{"formula": "CaGeAs", "sg": "Cmcm", "xc": "DFT (r2SCAN)", "total magnetic moment per atom [μB per atom]": 0.00}
{"formula": "LuOAt", "sg": "P21/m", "xc": "r²SCAN+D4", "total magnetic moment per atom [μB per atom]": 0.00}
{"formula": "Na2PtS2", "sg": "Cmc21", "xc": "hybrid DFT (HSE06)", "total magnetic moment per atom [μB per atom]": 0.00}
{"formula": "Zr2HS3Br3", "sg": "P1", "xc": "r²SCAN+rVV10", "total magnetic moment per atom [μB per atom]": 0.00}